DFT results

TaPt5 in C2/m, (100) surface, 12.6 Å film
functional: SevenNet-0 (machine-learned potential)
surface energy γ: 1.42 J m-2

LaYZn2In2 in P-3m1, (11-20) surface, 4.6 Å film
functional: vdW-DF3-opt2
remark: doubtful: it includes the strain energy of another functional's geometry
surface energy γ: 1.17 J m-2

VMn2Ga(110) in Fm-3m, 8.1 Å film
functional: r²SCAN
remark: doubtful
surface energy γ: 1.70 J m-2

GdCuGe(11-20) in P6_3/mmc, 8.4 Å film
functional: PET-OMat-S (machine-learned potential)
surface energy γ: 1.40 J m-2

Sc2Ag2Al(110) in Cmmm, 12.6 Å film
functional: vdW-DF3-opt1
remark: doubtful: it includes the strain energy of another functional's geometry
surface energy γ: 1.63 J m-2

BaCa3Ge2(110) in Pmc2_1, 8.6 Å film
functional: r²SCAN+D3(BJ)
surface energy γ: 0.82 J m-2

Pt5Ni(10-10) in P-62m, 16.3 Å film
functional: HISS
remark: doubtful: it includes the strain energy of another functional's geometry
surface energy γ: 1.80 J m-2

ZrPdGe(001) in Pnma, 3.8 Å film
functional: GGA-PBEsol
surface energy γ: 2.13 J m-2

Ru4Ni3(001) in C2/m, 15.2 Å film
functional: MACE-MPA-0 (machine-learned potential)
surface energy γ: 2.67 J m-2

EuIr2Si2(100) in I4/mmm, 6.1 Å film
functional: r²SCAN
remark: doubtful: it includes the strain energy of another functional's geometry
surface energy γ: 1.95 J m-2

Y3ScAl4(110) in P4/mmm, 12.4 Å film
functional: r²SCAN+D3(BJ)-ATM
surface energy γ: 1.34 J m-2

WPtAu(100) in P4/nmm, 4.2 Å film
functional: EAM (force field)
surface energy γ: 2.14 J m-2

LiRhSe2 in P-3m1, (10-10) surface, 13.0 Å film
functional: AM05
remark: doubtful: it includes the strain energy of another functional's geometry
surface energy γ: 0.83 J m-2

Ca3Zn2Ge4(010) in C2/m, 6.3 Å film
functional: HSE
remark: doubtful: it includes the strain energy of another functional's geometry
surface energy γ: 0.89 J m-2

CdZn2S2Te(11-20) in P3m1, 8.1 Å film
functional: HISS
remark: doubtful: it includes the strain energy of another functional's geometry
surface energy γ: 0.31 J m-2

KZrTe2(11-20) in R3m, 4.1 Å film
functional: MACE-MPA-0 (machine-learned potential)
remark: doubtful: the cell's symmetry or starting geometry may have kept it from a lower structure
surface energy γ: 0.27 J m-2

Ti4C2AsP in P-6m2, (11-20) surface, 4.7 Å film
functional: PET-OMat-S (machine-learned potential)
surface energy γ: 2.20 J m-2

Zn2Ge3O8(100) in C2/m, 9.6 Å film
functional: GGA-PBEsol
surface energy γ: 0.48 J m-2

Fe2Ni7(0001) in P-31m, 12.0 Å film
functional: PET-OMat-S (machine-learned potential)
surface energy γ: 1.86 J m-2

CdSbO2Cl(010) in P2_1/m, 6.0 Å film
functional: LDA
remark: doubtful: it includes the strain energy of another functional's geometry
surface energy γ: 0.81 J m-2

W4Mo3(110) in C2/m, 4.3 Å film
functional: r²SCAN
surface energy γ: 3.45 J m-2

Ga2AlP2Sb in Cm, (010) surface, 4.0 Å film
functional: LDA
remark: doubtful: it includes the strain energy of another functional's geometry
surface energy γ: 0.72 J m-2

RhPdAgIn(110) in F-43m, 6.7 Å film
functional: MACE-MPA-0 (machine-learned potential)
surface energy γ: 1.09 J m-2

Sc6Sn2O(0001) in P-3m1, 20.4 Å film
functional: HISS
remark: doubtful: it includes the strain energy of another functional's geometry
surface energy γ: 1.22 J m-2